Calculated properties

Q: What does r2SCAN+rVV10 give for the monoclinic In$_3$Ni$_7$ (100) surface [C2/m] (19.5 Å film)?
A: The work function is 4.4 eV.

Task: estimate the rev-vdW-DF2 result for tetragonal CaSr$_2$BN$_3$ [P4/mmm].
Answer: calculated smallest direct gap 0.981 eV

Task: estimate the DFT (PBEsol) result for the tetragonal FeVTi$_2$ (110) surface [P4/mmm] (4.1 Å film).
Answer: surface energy 2.2 J/m²

Task: estimate the HSEsol result for the trigonal Pb$_2$GaLiO$_6$ (10-10) surface [P-31m] (14.0 Å film).
Answer: calculated band gap 1.3 eV

Q: What does DFT (PBEsol) give for the cubic NbGe (001) surface [P2$_1$3] (15.3 Å film)?
A: The density of states within about 0.2 eV of the Fermi level is 0.515 states/eV per atom.

Task: estimate the r2SCAN+D3(BJ) result for a substitutional Hg impurity at the Ga site in rhombohedral gallium(II) sulfide [R-3m] (1 in 14).
Answer: substitution energy 1.9 eV

Q: What does HSE06 hybrid DFT give for the monoclinic CdAg$_2$GeSeTe$_3$ (010) surface [Cm] (13.3 Å film)?
A: The ionization potential is 5.6 eV.

Task: estimate the HSE06 hybrid DFT result for a substitutional I impurity at the S site (site 2 of 3) in trigonal Pb$_6$S$_5$Se [P-3m1] (1 in 15).
Answer: calculated widest gap near the Fermi level 0.815 eV and calculated gap between filled and empty levels 0.000 eV

Task: estimate the DFT (PBEsol) result for the cubic MnCrVGe (110) surface [F-43m] (6.1 Å film) (remark: doubtful).
Answer: density of states within about 0.2 eV of the Fermi level 0.832 states/eV per atom, spin polarisation near the Fermi level 11.03 % and largest spin moment on one atom 2.140 μB

Q: What does r2SCANh give for a neutral O interstitial in KNbO3 [Amm2] (30-atom cell)?
A: The calculated widest gap near the Fermi level is 3.008 eV and the calculated gap between filled and empty levels is 3.008 eV.

Q: What does r2SCAN meta-GGA give for the orthorhombic bismuth ferrite (100) surface (5.5 Å film) (remark: not the ground state)?
A: The ionization potential is 5.1 eV.

Task: estimate the MVS result for the (001) surface of PdNi2P [Cmcm] (9.7 Å film).
Answer: density of states within about 0.2 eV of the Fermi level 0.563 states/eV per atom

Q: What does r2SCAN+rVV10 give for a substitutional Cr impurity at the Mg site (site 1 of 2) in orthorhombic magnesium orthovanadate [Cmce] (1 in 6)?
A: The substitution energy is 2.2 eV.

Q: What does r2SCAN meta-GGA give for the monoclinic Sc$_6$SiTe$_5$ (010) surface [C2/m] (6.1 Å film)?
A: The density of states within about 0.2 eV of the Fermi level is 0.493 states/eV per atom.

Q: What does HSE06 hybrid DFT give for the tetragonal Cu$_3$Ag$_2$ (110) surface [P4/mmm] (7.9 Å film)?
A: The work function is 4.2 eV.

Q: What does r2SCAN meta-GGA give for a neutral Te monovacancy in cubic Ti$_3$Te [Pm-3n] (32-atom cell, Ti-rich)?
A: The defect formation energy is 3.1 eV.

Q: What does DFT (PBEsol) give for cubic AlCuAgMn [F-43m]?
A: The net moment is 0.9 μB per atom.

Task: estimate the DFT (PBEsol) result for the (11-20) surface of NaLiTa2S4 [P-3m1] (8.3 Å film).
Answer: electron affinity 3.6 eV

Q: What does HSE06 hybrid DFT give for the (100) surface of SrNbNO2 [I4cm] (11.1 Å film)?
A: The surface energy is 1.2 J/m².

Task: estimate the DFT (PBEsol) result for a neutral W monovacancy in tetragonal W$_2$Si [I4/mcm] (24-atom cell).
Answer: density of states within about 0.4 eV of the Fermi level 0.578 states/eV per atom

Task: estimate the DFT (PBEsol) result for trigonal YMg$_2$As$_2$ [P-3m1].
Answer: energy of formation -0.9 eV per atom

Q: What does DFT (PBEsol) give for the tetragonal CdLiCsTe$_2$ (100) surface [I-4m2] (6.9 Å film)?
A: The surface energy is 0.4 J/m².

Task: estimate the r2SCAN+rVV10 result for KScSe2 [R-3m].
Answer: volume 26 Å³ per atom

Task: estimate the r2SCAN meta-GGA result for a neutral Ba monovacancy (next to 9 Ba, 1 In and 3 Mg) in orthorhombic InMg$_2$Ba$_6$ [Fmmm] (27-atom cell, from the pure elements).
Answer: defect formation energy 1.5 eV